Simulation summary

r2SCAN gives a periodically ordered alloy containing 1 Sb_N per 8 N lattice sites in AlN in P63mc, No. 186 (hexagonal wurtzite, P3m1-symmetric Al8N7Sb cell with no net charge, stretched along [0001], free of lateral and shear stress) a ΔV/V0 at 1% tensile strain of 0.6 %, a ΔV/V0 at 2.5% tensile strain of 1.6 %, a ΔV/V0 at 5% tensile strain of 3.3 %, a ΔV/V0 at 7.5% tensile strain of 5.0 %, a ΔV/V0 at 8.8% tensile strain of 5.8 % and a ΔV/V0 at 9.4% tensile strain of 6.3 %.

r²SCAN+rVV10 gives tetragonal (P42/nmc) HfO2 with Y on 6.25% of the cation sites and Ta on 6.25% of the cation sites (clamped to the polar phase's (001) plane at -2% biaxial strain, in its own lowest orientation, one quasi-random Hf28Y2Ta2O64 cell) (remark: the tetragonal cell is distorted, and is tetragonal only on average) a cell volume divided by the number of cation sites of 33.24 Å3 and a mean of the two in-plane normal stresses (positive in tension) of -5.4 GPa.

r²SCAN + a wind-force scattering model predicts that a single Cu self-diffusion hop by the vacancy mechanism in CuAl in C2/m, No. 12 (migration path of length 2.62 Å and fractional vector [0.13, -0.5, -0.01], initial site Cu 4i with closest neighbor Al at 2.38 Å, final site Cu 4i with closest neighbor Al at 2.49 Å, unit cell angle β of 125°) (remark: this method missed its lab check) has an electron-wind coefficient K = Z*_wind ρ for current along the jump (negative for a push along the electron flow) of -84 μΩ cm.

ωB97M-V/SMD//B3LYP-D4 predicts that the aqueous cleavage of the Si-Si bond of Si(OSiH3)(SiH3)(OH)-SiH3 (a cluster model of silicon with oxygen) by HF (3 further explicit waters, etchant at 1 mol/L, associative path) (remark: this method missed its lab check) has a reactant complex (RC) electronic energy relative to infinitely separated reactants of -31.6 kJ mol⁻¹, a relative electronic energy of TS1 (Si–F formation and 2 H transfers, separated reactants taken as zero) of -10.1 kJ mol⁻¹, an electronic energy change on forming the intermediate adduct from the isolated reactants of -17.2 kJ mol⁻¹, an electronic energy of the second transition state relative to the separated reactants (Si-Si breaks and 3 H transfers) of 13.5 kJ/mol and a ΔEel(separated reactants → product complex) of -165.0 kJ mol⁻¹.

r2SCAN gives polar orthorhombic ZrO2 with Ce substituting for 6.25% of the cations (ε_biax = -2%, (111) film, one Zr30Ce2O64 SQS, monodomain, axes: 1 long, 3 along P (P = 0 in fluorite)) (remark: not checked against measurements) a C44 of 85 GPa, a C55 of 85 GPa and a C66 of 122 GPa.

r²SCAN ΔSCF on r²SCAN+rVV10 geometries predicts that an O atom (bonded to C, and to 2 Mo of the surface) of intact adsorbed CO on adsorbate-free Mo (110) facet (θ = 0.89 nm⁻²) (remark: not checked against measurements) has an O 1s core-electron binding energy shift (ΔCEBE) relative to O bound to C in an isolated CO molecule once the adsorbate-free substrate's work function is added of -6.37 eV, an initial-state term of ΔEB(O 1s) relative to O attached to C in CO gas, after adding the work function Φ of the adsorbate-free surface of -0.65 eV and an O 1s BE shift due to final-state effects, referenced to O bound to C in CO vapor (WF of the adsorbate-free surface added to the BE) of -5.72 eV.

rev-vdW-DF2 gives the (10-10) VSi2 surface in P6222, No. 180 (outer planes as cut: V/Si2/Si/V2 at depths of 0.0/0.6/1.3/2.0 Å) (remark: not checked against measurements) a surface formation energy (at mid-range chemical potentials) of 2.73 J/m^2, a surface formation energy (Si-poor limit) of 2.64 J/m^2 and a surface formation energy (Si-rich limit) of 2.81 J/m^2.

r2SCAN predicts that O vacancy decorated with 2 H atoms near the amorphous Al2O3/amorphous InGa3Zn2O8 interface (in the amorphous InGa3Zn2O8, 0.3 Å away from interface 1) (remark: one site in one model; includes a wider rearrangement of the stack; a lower structure may be missing; not checked against measurements) has a dissociation energy into 2 separate interstitial H atoms 5.5 Å into amorphous InGa3Zn2O8 (positive if bound), Fermi level at the conduction band minimum of amorphous InGa3Zn2O8 of -0.85 eV.

DD-PBE0 on r²SCAN+rVV10 geometries gives (Ga, Sb) co-doped rutile TiO2 with 1 Ga and 1 Sb on Ti sites in 8 formula units (stress-free orthorhombic cell (Imm2), most stable ordering examined) (remark: not checked against measurements) a computed Eg of 3.22 eV.

rev-vdW-DF2 gives Pd_Ni in NiSi(111) (Ni/Si-terminated, site depth 0.5 Å) (lattice constants ordered b < a < c) a vertical offset of Pd above the highest atoms of the clean substrate of -0.35 Å, an off-center displacement of Pd of 0.19 Å, a closest palladium–silicon contact distance of 2.41 Å, a closest palladium–nickel contact distance of 2.68 Å, a partial charge on Pd from Bader analysis of -0.69 e and a Δr_max (host atoms) of 0.27 Å.

r²SCAN+rVV10 gives vacancy-compensated Dy-doped ZrO2 (monoclinic, P21/c) with 6.25% Dy on cation sites and 1.56% vacancies on O sites (no applied stress, one SQS realization with cell contents Zr30Dy2O63) a mean Born effective charge on Dy atoms of 3.94 e, a mean Born effective charge on Zr atoms of 5.27 e and a mean Born effective charge on O atoms of -2.63 e.

a collision-limit estimate on CCSD(T)//PBE0-D3(BJ) gives the gas-phase reaction AlMe3 → AlMe2 + Me (remark: not checked against measurements) a log₁₀ of the upper-bound high-pressure-limit rate coefficient in s⁻¹ at 200 °C of -20.0, a log₁₀ of the upper-bound high-pressure-limit rate coefficient in s⁻¹ at 300 °C of -13.3 and a log₁₀ of the upper-bound high-pressure-limit rate coefficient in s⁻¹ at 400 °C of -8.7.

r²SCAN+rVV10 gives the reaction Hf(OtBu)4 → C16H35HfO4* + H* (by C-H scission; Hf(OtBu)4 = tetrakis(tert-butoxo)hafnium) at a full inhibitor layer of acetylacetone (enol) (bound by Hacac → C5H7O2* + ½ H2; 2.5 per nm²) on bare (0001) face of ruthenium (surface cell area 1.57 nm²) (remark: the inhibitors move aside, over an unknown barrier) a net Bader charge of the reacting Ru atom at the TS of 0.12 e, a net Bader charge of the reacting C atom at the TS of -0.16 e and a net Bader charge of the reacting H atom at the TS of -0.04 e.

r2SCAN gives a Zn atom (bonded to 4 O; 3.48 Å from the defect) at interstitial H (charge -1; as H on metal; nearest metals Ga at 1.6 Å, Zn at 2.4 Å, Ga at 3.0 Å, Ga at 3.2 Å and Zn at 3.3 Å) in amorphous Ga-Zn oxide (Ga:Zn = 1:1) (remark: such values missed their lab check; a learned potential made the glass; usually not the lowest form at this charge) a ⁶⁷Zn C_Q of -14.2 MHz and an electric field gradient asymmetry parameter of 0.85.

r²SCAN + T-matrix and Boltzmann transport predicts that the Si_i defect in cubic diamond (C) (1 × 10²⁰ cm⁻³ defects in the -1 charge state, 1 unpaired electron each, excluding scattering by free carriers) (remark: this method missed its lab check on dopants that give free carriers; leaves out scattering by the defect's spin or reorientation) has a 300 K lattice thermal conductivity with phonon MFPs boundary-limited to 20 nm of 57.2 W/m·K, a 300 K lattice thermal conductivity with phonon MFPs boundary-limited to 100 nm of 140 W/m·K and a 300 K lattice thermal conductivity with phonon MFPs boundary-limited to 1000 nm of 266 W/m·K.

scalar-relativistic r²SCAN gives a single gas-phase pair of neutral Co and Hg atoms (spin treatment: unrestricted, state: lowest found) (remark: spin-contaminated, so the true ground state's may differ) a net number of unpaired electrons at 1 Å of 1, a net number of unpaired electrons at 1.1 Å of 1, a net number of unpaired electrons at 1.5 Å of 1 and a net number of unpaired electrons at 1.6 Å of 1.